compound	functional	remark	ΔrH(298 K) [kJ/mol]
gas-phase reaction PtHCl(CO)2 + H2 → PtH2(CO)2 + HCl	PBE0-D3(BJ)//ωB97X-D3(BJ)	the same calculation in ωB97M-V missed its lab check on transition metals' reaction enthalpies	30.0